Computed values

ZnHgO2 (C2/c), -3% biaxial strain in the (001) plane by PBEsol → cell volume per atom 12.8 Å³ per atom
CsCu2Cl2I (P21/m) by vdW-DF-cx → calculated lowest direct bandgap 2.289 eV
ScGaO3 (R-3c) by PBEsol → hole effective mass m_h* harmonically averaged over directions 1.117 m_e
Cd2Zn3S2Te3 (R3m) by Stillinger-Weber (force field) → cell volume per atom 26.7 Å³ per atom
Y2PSb (P4/mmm) by PBEsol → cell volume per atom 25.4 Å³ per atom
Mg2SnGeAs2P2 (C2) by mBJ → m_e* 0.19 m_e
Y2LaGaN (P4/mmm) by OFR2 → calculated band-gap energy 0.00 eV
Sn2SiGe5 (Cm), +3% biaxial strain in the (001) plane by vdW-DF2 → energy difference ΔE with respect to the unstrained lattice 11.24 meV atom⁻¹, ⟨σ_∥⟩ (tension positive) 2.109 GPa
TiAgAl2 (P4mm) by HSEsol → calculated band-gap energy 0.00 eV
SrNiF6 (R-3m) by PBEsol (remark: without LO-TO splitting) → highest optical phonon frequency at Γ 620 cm-1
Ba2Mg3Ag (R-3m) by SevenNet-l3i5 (machine-learned potential) → C44 11.27 GPa, Poisson's ratio (Hill) 0.307, longitudinal wave speed c_L in a polycrystal 3.055 km/s, polycrystalline shear wave velocity 1.613 km/s, Debye characteristic temperature from elastic data 169.6 K
Pb4SnSe2Te3 (R3m), -4.5% biaxial strain in the (0001) plane, other dimensions held by LDA → calculated band-gap energy 0.00 eV